Simulation summary

compound; space group; system; theory; remark; result
hexagonal close-packed Ti; -; -2.4% biaxial strain in the (10-10) plane; r2SCAN; -; lowest zone-center optical phonon frequency (negative if imaginary) 146.9 cm-1
Pt9CdIn2; P-3m1; -; rSCAN; doubtful: it includes the strain energy of another functional's geometry; ΔE_f -0.36 eV atom⁻¹